Q: What does HSE06-D3(BJ)//r2SCAN+rVV10 give for the reaction Co(C5H5)* + H2 → CoH(C5H5)* + H* (with that H on an atom that held the fragment) on methylated amorphous SiO2 (a model of SiOCH), with 2.8 Si-CH3 and 1.4 OH per nm², carrying the product of O-H* + CoCp2 → O-Co(C5H5)* + CpH (slab cell with a surface area of 1.45 nm²) (remark: not checked against measurements; one patch of a glass that a learned potential made; the precursor's own reaction is doubtful; the slab may have a lower form)?
A: The reaction energy from the separated reactants to the adsorbed products, with the surface annealed is 0.63 eV.

Q: What does transition-state theory on rev-vdW-DF2//r2SCAN+rVV10 give for the reaction F* + MoO2Cl2 → MoO2FCl2* (bound by one of its O in the place of that F) on TiN(111) capped with a complete F layer in place of the next N layer (0.93 nm² supercell, gas pressure 10 Pa) (remark: this method missed its lab check on sticking probabilities; a higher saddle may lie on the way; other bonds change too; the saddle may be that of another motion)?
A: The log10(k_rev/s⁻¹) at 250 °C is 3.5.

Task: estimate the HSE06-D3(BJ)//r2SCAN+rVV10 result for the reaction O-H* + HfCl4 → O-HfCl3* + HCl at a full inhibitor layer of ethanol (bound by EtOH + OH* → C2H5O* + H2O; 3.4 per nm²), less one molecule per cell, on amorphous MoO3 with 4.1 × 10¹⁴ OH/cm² (model of Mo native oxide) (slab cell with a surface area of 1.46 nm²) (remark: not checked against measurements; one patch of a glass that a learned potential made).
Answer: overall energy change of reaction from isolated reactants to isolated products 0.01 eV

Task: estimate the rev-vdW-DF2//r2SCAN+rVV10 result for the reaction HfCl4 → HfCl3* + Cl* at a full inhibitor layer of 1,2-ethanedithiol (bound by ethanedithiol → C2H5S2* + ½ H2; 3.4 per nm²), less one molecule per cell, on clean W(110) (slab cell with a surface area of 1.48 nm²) (remark: not checked against measurements).
Answer: reaction energy from the separated reactants to the adsorbed products -1.98 eV

Q: What does optB88-vdW//r2SCAN+rVV10 give for the reaction Cu(hfac)2 → C10HCuF12O4* + H* (by C-H scission; Cu(hfac)2 = bis(hexafluoroacetylacetonato)copper) at a full inhibitor layer of (dimethylamino)trimethylsilane (bound by SiMe3(NMe2) → SiC5H14N* + ½ H2; 1.9 per nm²) on clean Ru(0001) (slab cell with a surface area of 1.57 nm²) (remark: not checked against measurements; the inhibitors move aside, over an unknown barrier)?
A: The reaction energy from the separated reactants to the adsorbed products is -1.18 eV.

Q: What does transition-state theory on HSE06-D3(BJ)//r2SCAN+rVV10 give for the reaction F* + HfCl4 → Cl* + HfFCl3 at a full inhibitor layer of aniline (bound by aniline → aniline*; 0.9 per nm²) on amorphous Al2O3 with 7.2 F per nm² (1.11 nm² cell, gas at 10 Pa) (remark: not checked against measurements; one patch of a glass that a learned potential made; the slab has a lower form; with estimated vibrations)?
A: The Arrhenius activation energy for reaction from the adsorbed state (250 °C) is 0.28 eV, the log k (base 10, k in s⁻¹) for the surface reaction from the adsorbed state at 250 °C is 10.4 and the log10 of the reactive sticking probability at 250 °C is 0.0.

Q: What does transition-state theory on r2SCAN+rVV10 give for the reaction C4H9S* → C4H8 + S* + H* at a full inhibitor layer of butanethiol (bound by BuSH → C4H9S* + H*; 0.8 per nm²) on bare amorphous HfO2 substrate (slab cell with a surface area of 1.19 nm²) (remark: this method missed its lab check on layers' densities and losses; one patch of a glass that a learned potential made)?
A: The log10 of the net rate per site in s⁻¹ at 150 °C, for this reaction in the absence of competing ones is -14.0, the log10 of the net rate per site in s⁻¹ at 250 °C, for this reaction in the absence of competing ones is -8.8, the log10 of the net rate per site in s⁻¹ at 350 °C, for this reaction in the absence of competing ones is -5.2 and the log10 of the net rate per site in s⁻¹ at 450 °C, for this reaction in the absence of competing ones is -2.6.

Task: estimate the HSE06-D3(BJ)//r2SCAN+rVV10 result for the reaction O-H* + Hf(NMe2)4 → O-Hf(NMe2)3* + HNMe2 (Hf(NMe2)4 = tetrakis(dimethylamido)hafnium) at a full inhibitor layer of aniline (bound by aniline + OH* → C6H6N* + H2O; 4.9 per nm²) on ZnO(0001) (wurtzite, hydroxylated, bridging OH 5.6/nm²) (slab cell with a surface area of 1.44 nm²) (remark: not checked against measurements; from a constrained structure, not a true saddle; its electronic state is in doubt; the polar slab has an unscreened field).
Answer: transition-state energy relative to the separated reactants 6.45 eV, activation barrier from the adsorbed state 7.16 eV and change in transition-state energy on inhibition, inhibited minus uninhibited, most favourable site on each surface 9.52 eV

Task: estimate the transition-state theory on optB88-vdW//r2SCAN+rVV10 result for the reaction HfCl4 → HfCl4* (between the inhibitors) at a full inhibitor layer of trimethoxy(propyl)silane (bound by Si(nPr)(OMe)3 + H* → SiC5H13O2* + CH4O; 2.0 per nm²) on non-crystalline TiO2 with 4.1 surface OH groups per square nanometer (1.46 nm² supercell, gas pressure 10 Pa) (remark: not checked against measurements; from a constrained structure, not a true saddle; one patch of a glass that a learned potential made; the product can fall back, so it assumes a further step that takes 1 s; the top may be a constrained point on the way into the layer; with estimated vibrations).
Answer: log10 of the net rate per site in s⁻¹ at 250 °C, for this reaction in the absence of competing ones 3.6 and log10 of the net rate per site in s⁻¹ at 350 °C, for this reaction in the absence of competing ones 1.4

Q: What does transition-state theory on rev-vdW-DF2//r2SCAN+rVV10 give for the reaction Hf(OiPr)4 → Hf(OiPr)3* + OiPr* (Hf(OiPr)4 = tetraisopropoxohafnium) on clean Co(0001) (1.47 nm² supercell, gas pressure 10 Pa) (remark: this method missed its lab check on sticking probabilities)?
A: The log k (base 10, k in s⁻¹) for the surface reaction from the adsorbed state at 250 °C is 8.7.

Q: What does transition-state theory on r2SCAN+rVV10 give for bis(ethylcyclopentadienyl)ruthenium adsorbed on a full inhibitor layer of octylphosphonic acid (bound by OctPO3H2 + NH2* → PC8H18O3* + NH3; 4.3 per nm²) on NH2/NH-terminated amorphous Si3N4 (4.3 NH2/nm², 4.3 NH/nm²) (1.16 nm² supercell, gas pressure 10 Pa) (remark: not checked against measurements; one patch of a glass that a learned potential made; the slab has a lower form; with estimated vibrations)?
A: The log10 of the equilibrium fractional coverage of the molecular (non-dissociated) precursor state at 250 °C, ignoring its reactions is -9.3.

Q: What does optB88-vdW//r2SCAN+rVV10 give for the reaction SiMe3(NMe2) → SiMe3* + NMe2* (SiMe3(NMe2) = (dimethylamino)trimethylsilane) on clean Ta(110) (slab cell with a surface area of 1.23 nm²) (remark: r2SCAN+rVV10 missed its lab check on barriers; a higher saddle may lie on the way; an unconfirmed saddle)?
A: The activation barrier from the adsorbed state is 0.67 eV and the transition-state energy relative to the separated reactants is -0.37 eV.

Q: What does r2SCAN+rVV10 give for MoO2Cl2 adsorbed on a full inhibitor layer of aniline (bound by aniline → C6H6N* + ½ H2; 4.3 per nm²) on bare NiAl(110) (0.92 nm² cell) (remark: not checked against measurements; it binds more strongly between the inhibitors)?
A: The ΔE_ads for the molecularly adsorbed state (negative = stable) is -0.38 eV.

Task: estimate the transition-state theory on r2SCAN+rVV10 result for the reaction TiI4 → TiI3* + I* at a full inhibitor layer of aniline (bound by aniline → C6H6N* + ½ H2; 5.4 per nm²) on clean Cu(111) (1.48 nm² supercell, gas pressure 10 Pa) (remark: not checked against measurements; from a constrained structure, not a true saddle; its electronic state is in doubt; with estimated vibrations).
Answer: Arrhenius activation energy for reaction from the adsorbed state (400 °C) 4.09 eV, log10 of the frequency factor for reaction of the adsorbed molecule in s⁻¹ at 400 °C 13.1, log k (base 10, k in s⁻¹) for the surface reaction from the adsorbed state at 400 °C -17.5 and log10 of the reactive sticking probability at 400 °C -32.4

Q: What does transition-state theory on rev-vdW-DF2//r2SCAN+rVV10 give for tricarbonyl(trimethylenemethane)ruthenium adsorbed on a full inhibitor layer of acetylacetone (enol) (bound by Hacac + OH* → C5H7O2* + H2O; 2.5 per nm²), less one molecule per cell, on disordered RuO2 layer on Ru(0001), with 3.8 OH per nm² (a model of ruthenium's native oxide) (slab cell with a surface area of 1.57 nm²) (remark: not checked against measurements; its electronic state is in doubt; one patch of a glass that a learned potential made; with estimated vibrations)?
A: The activation energy for molecular desorption from the Arrhenius equation at 250 °C is 0.68 eV, the log10 of the molecular desorption rate constant in s⁻¹ at 150 °C is 9.5, the log10 of the molecular desorption rate constant in s⁻¹ at 250 °C is 11.0 and the log10 of the molecular desorption rate constant in s⁻¹ at 350 °C is 12.1.

Q: What does transition-state theory on r2SCAN+rVV10 give for the reaction Ru(PhEt)(Et-chd) → Ru(PhEt)* + Et-chd (Ru(PhEt)(Et-chd) = (1-ethyl-1,4-cyclohexadiene)(ethylbenzene)ruthenium) on amorphous WO3 with 4.1 OH/nm² (model of the native oxide on W) (1.46 nm² supercell, gas pressure 10 Pa) (remark: this method missed its lab check on sticking probabilities; a lower path may exist; an electron probably moves on adsorption; an upper limit; crowded by its periodic images; from a constrained structure, not a true saddle; one patch of a glass that a learned potential made; the adsorbed molecule is an ion; with estimated vibrations)?
A: The Arrhenius activation energy for reaction from the adsorbed state (250 °C) is 1.04 eV, the log10 of the frequency factor for reaction of the adsorbed molecule in s⁻¹ at 250 °C is 12.4 and the log k (base 10, k in s⁻¹) for the surface reaction from the adsorbed state at 250 °C is 2.4.

Task: estimate the optB88-vdW//r2SCAN+rVV10 result for the reaction [C4H9S]* + Zr(NMe2)4 → NMe2* + [C4H9S]Zr(NMe2)3 (Zr(NMe2)4 = tetrakis(dimethylamido)zirconium) at a full inhibitor layer of butanethiol (bound by BuSH + OH* → C4H9S* + H2O; 3.0 per nm²) on hydroxylated m-ZrO2(-111) surface (4.5 bridging OH/nm²) (slab cell with a surface area of 1.33 nm²) (remark: not checked against measurements).
Answer: overall energy change of reaction from isolated reactants to isolated products 0.85 eV

Task: estimate the transition-state theory on r2SCAN+rVV10 (no better than guessing on published processes) result for the initial uptake of tetrakis(ethylmethylamido)hafnium with no inhibitor on bare Cu(111) versus α-cristobalite SiO2(101) with 4.9 single silanols per nm² (precursor pressure of 10 Pa) (remark: this method missed its lab check on sticking probabilities; first steps on ideal surfaces, not a film's selectivity; this approach missed its lab check on selectivity; uptake on Cu(111) may be too high; uptake on hydroxylated cristobalite may be too high).
Answer: log10(r(Cu(111))/r(hydroxylated cristobalite)) at 150 °C 0.0, log10(r(Cu(111))/r(hydroxylated cristobalite)) at 250 °C 0.0 and log10(r(Cu(111))/r(hydroxylated cristobalite)) at 350 °C 0.0

Task: estimate the r2SCAN+rVV10 result for the reaction [C4H10O3P]* + Ru(tmm)(CO)3 → [C4H10O3P]Ru(tmm)(CO)2* + CO (Ru(tmm)(CO)3 = tricarbonyl(trimethylenemethane)ruthenium) at a full inhibitor layer of butylphosphonic acid (bound by BuPO3H2 → PC4H10O3* + ½ H2; 4.8 per nm²) on bare Pt(111) (1.67 nm² cell) (remark: not checked against measurements).
Answer: reaction energy from the separated reactants to the adsorbed products 1.10 eV and overall energy change of reaction from isolated reactants to isolated products 1.11 eV

Q: What does rev-vdW-DF2//r2SCAN+rVV10 give for bis(ethylcyclopentadienyl)ruthenium adsorbed on a full inhibitor layer of butanethiol (bound by BuSH → C4H9S* + H*; 4.4 per nm²), less one molecule per cell, on NiSi(010) (bare, space group Pnma, shortest axis b) (slab cell with a surface area of 1.13 nm²) (remark: not checked against measurements; a better pose may have been missed; the reference layer relaxed to a lower form; the slab has a lower form)?
A: The ΔE_ads for the molecularly adsorbed state (negative = stable) is -0.57 eV.

Q: What does transition-state theory on optB88-vdW//r2SCAN+rVV10 (no better than guessing on published processes) give for the initial uptake of RuO4 with no inhibitor on bare Ru(0001) versus α-cristobalite SiO2(101) with 4.9 Cl per nm² (precursor at 10 Pa) (remark: r2SCAN+rVV10 missed its lab check on sticking probabilities; first steps on ideal surfaces, not a film's selectivity; the limits are for a further step that takes 1 s or no time; this approach missed its lab check on selectivity; uptake on Ru(0001) may be too high)?
A: The lower limit of log10 of the uptake rate on Ru(0001) over that on chlorinated cristobalite (150 °C) is 15.8, the lower limit of log10 of the uptake rate on Ru(0001) over that on chlorinated cristobalite (250 °C) is 13.6, the lower limit of log10 of the uptake rate on Ru(0001) over that on chlorinated cristobalite (350 °C) is 12.0, the upper limit of log10 of the uptake rate on Ru(0001) over that on chlorinated cristobalite (150 °C) is 19.3, the upper limit of log10 of the uptake rate on Ru(0001) over that on chlorinated cristobalite (250 °C) is 18.8 and the upper limit of log10 of the uptake rate on Ru(0001) over that on chlorinated cristobalite (350 °C) is 18.3.

Task: estimate the transition-state theory on HSE06-D3(BJ)//r2SCAN+rVV10 result for the reaction O-H* + MoCl5 → O-MoCl4* + HCl at a full inhibitor layer of aniline (bound by aniline + OH* → C6H6N* + H2O; 3.3 per nm²), less one molecule per cell, on hydroxyl-covered hexagonal La2O3(0001) (OH coverage 10.0 nm⁻²) (1.20 nm² supercell, gas pressure 10 Pa) (remark: not checked against measurements; from a constrained structure, not a true saddle; the slab has a lower form; the surface has many forms, and lower ones may exist; the true top may be higher; with estimated vibrations).
Answer: log10 of the reactive sticking probability at 400 °C 0.0

Task: estimate the transition-state theory on rev-vdW-DF2//r2SCAN+rVV10 result for the reaction Si-H* + MoO2Cl2 → Si-(MoO2Cl2·H)* on Si(100)-(2×1):H with one H per dimer atom (1.18 nm² supercell, gas pressure 10 Pa) (remark: this method missed its lab check on sticking probabilities; a lower, reacted state exists; the product can fall back, so it assumes a further step that takes 1 s; with estimated vibrations).
Answer: log10 of the net rate per site in s⁻¹ at 150 °C, for this reaction in the absence of competing ones -7.9, log10 of the net rate per site in s⁻¹ at 250 °C, for this reaction in the absence of competing ones -9.0, log10 of the net rate per site in s⁻¹ at 350 °C, for this reaction in the absence of competing ones -9.7 and log10 of the net rate per site in s⁻¹ at 450 °C, for this reaction in the absence of competing ones -10.2

Q: What does transition-state theory on rev-vdW-DF2//r2SCAN+rVV10 give for MoOCl4 adsorbed on Si-OH/Ge-H-terminated Si0.5Ge0.5(100), every dimer having OH on its Si and H on its Ge, on alternate sides of the row (1.22 nm² supercell, gas pressure 10 Pa) (remark: not checked against measurements; an electron probably moves on adsorption; one random arrangement of the alloy)?
A: The log10 of the equilibrium fractional coverage of the molecular (non-dissociated) precursor state at 250 °C, ignoring its reactions is 0.0.